First-principles data

Calculations on Ca4PtBiO (space group I4mm) with DFT-PBEsol yield a DOS near EF (about ±0.4 eV) of 0.329 states/eV per atom.

Calculations on Al-site As (AsAl) in perovskite Ti₃AlC (doped with 14.3% arsenic) with N12 yield a DOS near EF (about ±0.4 eV) of 0.767 states/eV per atom.

With DFT-PBEsol, we obtain for a (100)-oriented surface of YRuSi (space group P4/nmm, #129) (10.4 Å thick film) a work function of 3.80 eV.

Calculations on Sc₆P₃Sb₂Bi (space group C2/m, #12) with SCAN (remark: doubtful: it includes the strain energy of another functional's geometry) yield a formation energy from the elements of -1.30 eV atom⁻¹.

With MACE-MPA-0 (machine-learned potential), we obtain for a neutral La interstitial in La3Pd (space group Cmcm) (24-atom cell, Pd-rich) a formation enthalpy of 2.55 eV.

With r²SCAN+rVV10, we obtain for Mg₄Pt₂GaGe (space group P6̄m2, #187) a formation energy from the elements of -0.65 eV atom⁻¹.

Calculations on a neutral Cu vacancy defect (VCu) in CaCu₃Sn₄O₁₂ (space group Im3̄, #204) (40-atom supercell) with DFT-r2SCAN yield a total magnetic moment per cell of 3 Bohr magnetons and a maximum local spin moment of 0.678 Bohr magnetons.

Calculations on Co2Ni3Ru (space group P4/mmm) with DFT-PBEsol yield a cell volume per atom of 11.0 A^3/atom.

With HSE12s, we obtain for a (112̄0)-oriented surface of LaZnSi (space group P6₃/mmc, #194) (8.3 Å thick film) a work function of 3.37 eV.

With DFT-PBEsol, we obtain for Mg₂Mn₂Te₃Se (space group Fmm2, #42) (remark: not the ground state) a uniaxial magnetocrystalline anisotropy constant Ku (positive for easy axis) of 0.322 MJ/m³, an orbital magnetic moment of the most magnetic element of 0.025 Bohr magnetons, a mixing energy relative to MgMnTe₂ and MgMnSe₂ in the P4̄m2 structure of 5.928 meV atom⁻¹, a Poisson's ratio (Hill) of 0.375, an aggregate compressional wave velocity VP of 3.688 km/s and a transverse sound velocity vt of the polycrystalline aggregate of 1.648 km/s.

With HSEsol, we obtain for the (110) surface of Mo4Cr5 (space group I4/mmm) (18.9 Å film) (remark: doubtful: it includes the strain energy of another functional's geometry) a surface energy per unit area of 3.35 J m-2.

With DFT-PBEsol, we obtain for neutral interstitial O (Oᵢ) in LiSr₂AgO₄ (space group P4/mmm, #123) (32-atom supercell) a calculated largest spacing between adjacent energy levels near the Fermi level of 0.892 eV and a calculated HOMO-LUMO energy gap ΔEHL of 0.892 eV.

Calculations on RhCo₈ (space group I4/mmm, #139) with DFT-PBEsol yield a DOS spin polarization near EF of -46.73 % and a maximum local spin moment of 1.648 Bohr magnetons.

Calculations on As-site Si (SiAs) (site 2 of 2) in a sheet of arsenic trioxide (As₂O₃) (site fraction 1/8) with DFT-r2SCAN yield a total magnetic moment per cell of 1 Bohr magnetons and a maximum local spin moment of 0.137 Bohr magnetons.

Calculations on Sr6SeTe5 (space group C2/m) with GW (G₀W₀@PBEsol) yield a calculated energy band gap of 2.71 eV.

Calculations on a neutral Pt-on-Al antisite (site 3 of 3) in Pt2Ni3Al5 (space group P4/mmm) (40-atom cell) with r²SCAN+rVV10 yield a DOS near EF (about ±0.4 eV) of 0.423 states/eV per atom.

With DFT-r2SCAN, we obtain for a (112̄0)-oriented surface of LaGa₂Ge₂ (space group P3̄m1, #164) (6.6 Å thick film) a nearest-neighbor distance averaged over all atoms of 2.636 Å, a slab thickness between the outermost nuclei of 4.613 Å and a shortest interatomic contact of 2.505 Å.

With DFT-HSE06, we obtain for a neutral Sc vacancy defect (VSc) in C15 ScCo₂ (Sc-rich limit, 24-atom supercell) (remark: doubtful: it includes the strain energy of another functional's geometry) a formation enthalpy of 0.25 eV.

Calculations on Mg₄MnNi₇ (space group C222₁, #20) (intermediate pair) with MS1 yield a DOS near EF (about ±0.4 eV) of 0.779 states/eV per atom and a maximum local spin moment of 3.509 Bohr magnetons.

With DFT (LDA), we obtain for Nb substituting for Ta in TaWSi (space group Pnma) (1 in 8) a DOS near EF (about ±0.4 eV) of 0.608 states/eV per atom.

With HSE06+D3(BJ), we obtain for I-site S (SI) (site 2 of 3) in ZrI₂Cl (space group Amm2, #38) (site fraction 1/16) (remark: doubtful) a calculated largest spacing between adjacent energy levels near the Fermi level of 0.540 eV.

With DFT-r2SCAN, we obtain for a (001)-oriented surface of Cs₂PdH₂ (space group Pnnm, #58) (8.1 Å thick film) an ionisation energy of 2.92 eV.

With DFT-PBEsol, we obtain for a neutral O vacancy defect (VO) (6-fold site) in Na₂NiO₂ (space group Cmc2₁, #36) (30-atom supercell, elemental reference states) a formation enthalpy of 3.79 eV.

With DFT-PBEsol, we obtain for Nb-site vanadium in Nb₃Ru (space group Pm3̄n, #223) (site fraction 1/24) a substitution energy of 0.13 eV.

With DFT-PBEsol, we obtain for Al-site Pd (PdAl) in zinc blende aluminum phosphide (space group F4̄3m, #216) (site fraction 1/27) (remark: doubtful) a substitution energy of 2.21 eV.

With DFT-HSE06, we obtain for BaY₂O₂ (space group I4/mmm, #139) a DOS near EF (about ±0.2 eV) of 0.386 states/eV per atom.

Calculations on S-site Sb (SbS) (site 3 of 4) in Pt₄S₄Se₃Te (space group Pm, #6) (site fraction 1/8) with r²SCAN+D3(BJ) yield an a of 6.438 Å, a unit-cell parameter b of 3.723 Å, a c of 10.02 Å, an avg. dopant–NN distance (3 neighbors) of 2.635 Å and a per-atom volume change ΔV/V0 of -0.049 %.

With DFT-r2SCAN, we obtain for Sc₃CuCd₃Si₂ (space group P6̄2m, #189) a ρ of 5.858 g/cm3, a nearest-neighbor distance averaged over all atoms of 2.727 Å, an a of 6.897 Å, a c of 4.073 Å and an average distance from Cd to its 12 nearest neighbors of 2.968 Å.

With r²SCAN+SOC, we obtain for the (100) surface of YCu2Ga2 (space group P4/nmm) (4.0 Å film) a surface energy per unit area of 1.38 J m-2.

Calculations on a two-dimensional (2D) nanosheet of SiSSe (space group P2₁/c, #14) (thickness of 3 layers) with mTASK yield an ionisation energy of 6.62 eV.

With DFT-PBEsol, we obtain for a (112̄0)-oriented surface of LaRh₂CoGa₄ (space group R3̄m, #166) (4.2 Å thick film) a surface energy per unit area of 1.42 J m-2.

With DFT (LDA), we obtain for K2Al2Se3S (space group P1) (remark: doubtful: it includes the strain energy of another functional's geometry) a mixing energy relative to KAlS₂ and KAlSe₂ in the C2/c structure of 2.149 meV atom⁻¹.